MgO, germanium at the magnesium position, charge +1, spin 1/2, about Oh symmetry, nucleus: Mg with 6 O at 2.07 to 2.13 Å, 3.01 Å from the atom with the most spin, mean of 12 alike / r2SCAN on HSE06 geometries (remark: this charge is never the stable one) / quadrupole coupling eQVzz/h of ²⁵Mg: -1.25 MHz / net spin on the atom (in its Voronoi cell): -0.001 electrons